First-principles data

We ran LDA on La₂Fe₂AlSiC (Cm, No. 8) (remark: doubtful: it includes the strain energy of another functional's geometry) and found that its formation enthalpy is -0.50 eV/atom.